Simulation summary

| crystal | case | theory | remark | result |
|---|---|---|---|---|
| Si on Ga's site with added H near the interface of Al2O3 on Al0.25Ga0.75N(0001) | in the Al0.25Ga0.75N, 3.4 Å away from interface 1 with Al2O3, gallium face (0001) | HSE06 | one site in one model; a metastable level; the passivant doesn't stay bonded at the defect; this method missed its lab check | energy of the +2/+1 transition level relative to the valence-band edge of Al0.25Ga0.75N 3.01 eV; energy of the +1/0 transition level relative to the valence-band edge of Al0.25Ga0.75N 2.25 eV |
| nitrogen vacancy with an added fluorine atom near the interface of Si3N4 deposited on the polar faces of Al0.25Ga0.75N | 3.9 Å into Al0.25Ga0.75N from its metal-face (0001) plane, which forms interface 1 with Si3N4 | HISS | one site in one model; the same calculation in HSE06 missed its lab check | energy of the +2/0 transition level relative to the valence-band edge of Al0.25Ga0.75N 3.16 eV |
| O vacancy near the interface of SiO2 deposited on the polar faces of Al0.25Ga0.75N | amorphous SiO2 on Al0.25Ga0.75N(0001) (metal polarity), interface 1, 1.0 Å into the SiO2, site with 1 bonds to Al and 1 to Si | HISS | one site in one model; a metastable level in HSE06; includes a wider rearrangement of the stack; the same calculation in HSE06 missed its lab check | energy of the +2/+1 transition level relative to the valence-band edge of Al0.25Ga0.75N 3.12 eV |